DFT results

Crystal  Space group  System  Theory  Result  experiment
InW17P2  P4/mmm  -  r²SCAN  formation energy per atom -0.01 eV atom⁻¹  -
Sn3Ga  I-42d  -  r2SCAN+rVV10  net magnetization 0.00 μB per atom  -
Al8CO4N4  P63mc  -  r²SCAN  theoretical density 3.33 g/cc; cohesive energy Ec 5.88 eV atom⁻¹; electronic DOS g(EF) 0.018 per eV per atom  -
Mg6Se5S  C2/m  -  r²SCAN  cell volume per atom 19.9 A^3/atom  -
Cr2AlO5  Cmcm  (110) facet  r²SCAN  work function 5.10 eV  -
Cu5KSi3  Cmcm  (010) facet  r²SCAN  specific surface energy 0.85 J m-2  -
MoO3  R3c  -  r²SCAN  formation energy per atom -2.06 eV atom⁻¹  MoO3 (MoO3 type, Pnma): formation enthalpy -745.6 kJ/mol (298 K)
PtOsP8F24  R3m  (01-12) surface  r2SCAN+rVV10  specific surface energy 0.08 J m-2  -
olivine-type LuNaSiO4  -  -  HSE  computed direct band gap 6.19 eV  -
VAl2S4  P-3m1  -  r2SCAN+rVV10  modulus of rigidity 24 GPa; Young's modulus 60 GPa  -
TlBa2SmO5  Pnma  -  r²SCAN  cell volume per atom 19.1 A^3/atom  -
CoFeP  F-43m  (111) facet  r²SCAN  specific surface energy 1.72 J m-2  -
In7GeCAs7S32  P1  -  r2SCAN+rVV10  computed electronic band gap 1.79 eV  -
Zr4BN  C2/m  -  r²SCAN  formation energy per atom -0.88 eV atom⁻¹  -
V17Si40  C2  -  r²SCAN  elongation of the equilibrium crystal shape 1.01; ECS flatness 3.71; area fraction of the dominant facet family in the Wulff shape 65 %; area-weighted mean surface energy from the Wulff construction 1.04 J m-2  -
RuNa4H6  P4/mnc  -  r2SCAN+rVV10  cell volume per atom 13.0 A^3/atom  -